Calculated properties

| compound | system | theory | remark | result |
|---|---|---|---|---|
| α-cristobalite SiO2(101) with 4.9 Si-H per nm² | etch step (*O)3SiH + HF(g) + H2O(g) → (*O)3SiF + H2(g) + H2O(g) (HF replacing H, with H2O as the proton's relay), 1.63 nm² surface cell | r²SCAN+rVV10 | this method missed its lab check on barriers | activation barrier (from the adsorbed state) 1.17 eV; transition-state energy (relative to the separated reactants) 0.33 eV; reverse barrier (from the adsorbed products) 2.06 eV |
| otherwise hydrogen-covered silicon (111) surface | reaction NH3(g) → NH2* + H* (dissociative adsorption) at two neighbouring top atoms (bare Si and bare Si), 1.15 nm² surface cell | HSE06-D3(BJ)//r²SCAN+rVV10 | r2SCAN+rVV10 missed its lab check on barriers | activation barrier (from the adsorbed state) 0.55 eV; transition-state energy (relative to the separated reactants) -0.91 eV; reverse barrier 1.58 eV |
| amorphous H12Si108 (a-Si:H, 10 at.% H) | reaction Si-H + H2O → Si-OH + H2 of one molecule with one Si-H bond, at one 1.5 Å bond picked for a low transition state, with the attacked Si bonded to H at 1.50, Si at 2.32, Si at 2.37 and Si at 2.38 Å, and the leaving H to 1 Si | rev-vdW-DF2 on r²SCAN+rVV10 geometries | barely checked against measurements; a learned potential made the glass; other bonds change too; probably about 0.2 eV too low, to judge by coupled cluster on molecules; includes the molecule's move from another atom, where it may react more easily | activation barrier (from the molecule's lowest state beside the bond) 1.93 eV |
| amorphous Si2N2O (1.7 NH2/nm², 3.4 OH/nm², 3.4 NH/nm²) | reaction PH2(tBu) → C4H10P* + H* (by P-H scission, with the H going to the surface's N or O, opening one of the surface's Si-N bonds; PH2(tBu) = (tert-butyl)phosphine), 1.18 nm² supercell | optB88-vdW//r²SCAN+rVV10 | r2SCAN+rVV10 missed its lab check on barriers; its edge-sharing tetrahedra may be unusually reactive; one patch of a glass that a learned potential made; the slab has a lower form | activation barrier (from the adsorbed state) 1.86 eV; transition-state energy (relative to the separated reactants) 1.22 eV |
| otherwise H-covered Si(001)-2×1 | reaction SiH2CH3* + H* → SiH2* + CH4(g) (elimination from an adsorbed fragment; the group's CH3 leaves with the other site's H) at the two atoms of one dimer (Ge-SiH2CH3 and Ge-H), 2.36 nm² cell | rev-vdW-DF2//r²SCAN+rVV10 | not checked against measurements | activation barrier 2.36 eV |
| amorphous Si3N4 with surface concentrations [F] = 4.3 nm⁻² and [NH] = 4.3 nm⁻² | etch step (*N)2SiF2 + FNO(g) → (*N)SiF3 + *N(NO) (FNO breaking the Si-N back bond; once the site has reacted with 1 HF), Si center, neighbors before reaction F (1.58 Å), F (1.58 Å), N (1.72 Å) and N (1.74 Å), scission of the 1.72 Å bond, 1.16 nm² cell | HSE06-D3(BJ)//r²SCAN+rVV10 | r2SCAN+rVV10 missed its lab check on barriers; a lower path may exist; its edge-sharing tetrahedra may be unusually reactive; one patch of a glass that a learned potential made; one site of one small amorphous model; the surface is metastable, as it has a lower form | activation barrier (from the adsorbed state) 0.91 eV; transition-state energy (relative to the separated reactants) 0.55 eV; reverse barrier 1.71 eV; overall barrier (largest rise from any state to a later one) 0.91 eV |
| clean (110) surface of tungsten | reaction C4H7O* + H2O → butanal + OH* at a full inhibitor layer of butanal (bound by butanal → C4H7O* + ½ H2; 4.0 per nm²), 1.48 nm² supercell | optB88-vdW//r²SCAN+rVV10 | r2SCAN+rVV10 missed its lab check on layers' densities and losses; a higher saddle may lie on the way | activation barrier (from the adsorbed state) 1.39 eV; transition-state energy (relative to the separated reactants) 0.74 eV |
| bare Ir(111) | etch step HBr(g) → Br (on 3 Ir) + H (on 1 Ir) (HBr breaking its H-Br bond), 1.02 nm² cell | r²SCAN+rVV10 | not checked against measurements; no saddle was found | activation barrier (from the start of the path) 0.00 eV |
| Al2O3 glass | reaction Al-O + NH3 → Al-NH2 + H-O of one molecule with one Al-O bond, for one 1.91 Å Al–O linkage taken as typical, its attacked Al having 5 bonds to O and its outgoing O bridging 4 Al at 91°, 92° and 156° to the linkage | r²SCAN+rVV10 | barely checked against measurements; a learned potential made the glass; other bonds change too; probably about 0.2 eV too low, to judge by coupled cluster on molecules; the search is unsure in glasses with a metal; includes the molecule's move from another atom, where it may react more easily; the attacked bond doesn't fully break; the starting state may be no true minimum | activation barrier (from the molecule's lowest state beside the bond) 1.64 eV |
| TiN(100) (clean surface) | reaction HexSH → C6H13S* + H* (by S-H scission, with the H going to the surface's N; HexSH = hexanethiol), 1.16 nm² supercell | RPBE//r²SCAN+rVV10 | r2SCAN+rVV10 missed its lab check on barriers; crowded by its periodic images | activation barrier (from the adsorbed state) 0.31 eV |
| clean (110) surface of molybdenum | reaction HfCl4 → HfCl3* + Cl*, 1.12 nm² supercell | RPBE//r²SCAN+rVV10 | r2SCAN+rVV10 missed its lab check on barriers; an unconfirmed saddle | activation barrier (from the adsorbed state) 0.07 eV; transition-state energy (relative to the separated reactants) -0.92 eV |
| otherwise H-terminated diamond (111) surface | reaction H(g) + CH3* → CH2* + H2(g) (abstraction by a radical) at a surface C atom, neighbouring C site occupied by H, cell area 0.88 nm² | HSE06-D3(BJ)//r²SCAN+rVV10 with a CCSD(T) cluster correction | r2SCAN+rVV10 missed its lab check on barriers | activation barrier (from the adsorbed state) 0.56 eV; transition-state energy (relative to the separated reactants) 0.53 eV; reverse barrier (from the adsorbed products) 0.77 eV; overall barrier (largest rise from any state to a later one, desorption included) 0.56 eV |
| amorphous Ta2O5 with 4.7 OH per 100 Å² of surface | reaction OH* + EtOH → OEt* + H2O (EtOH = ethanol), 1.27 nm² supercell | HSE06-D3(BJ)//r²SCAN+rVV10 | r2SCAN+rVV10 missed its lab check on barriers; one patch of a glass that a learned potential made; the slab has a lower form | activation barrier (from the adsorbed state) 0.74 eV; transition-state energy (relative to the separated reactants) -0.41 eV |
| clean C54-TiSi2(001) surface | reaction Ru(acac)2(CO)2 → Ru(acac)2(CO)* + CO* (with further changes of bonds; Ru(acac)2(CO)2 = bis(acetylacetonato)dicarbonylruthenium), 1.57 nm² supercell | r²SCAN+rVV10 | this method missed its lab check on barriers; a lower path may exist; a lower, reacted state exists; includes a rearrangement of the surface; the adsorbed molecule has a nearly broken bond; the slab has a lower form | activation barrier (from the adsorbed state) 2.42 eV |
| clean (10-10) surface of GaN | reaction C3H8(g) → CH(CH3)2* + H* (dissociative adsorption; CH(CH3)2 goes to the Ga atom and H to the N atom) at two bonded surface atoms (bare Ga and bare N), 1.32 nm² surface cell | r²SCAN+rVV10 | this method missed its lab check on barriers | activation barrier (from the adsorbed state) 1.18 eV; transition-state energy (relative to the separated reactants) 0.64 eV; reverse barrier 2.40 eV; overall barrier (largest rise from any state to a later one) 1.18 eV |
| amorphous HfO2 with 6.7 OH per 100 Å² of surface | reaction butanal → butanal* (bound by its C and its O), 1.19 nm² supercell | rev-vdW-DF2//r²SCAN+rVV10 | r2SCAN+rVV10 missed its lab check on barriers; one patch of a glass that a learned potential made | activation barrier (from the adsorbed state) 0.38 eV; transition-state energy (relative to the separated reactants) -0.63 eV |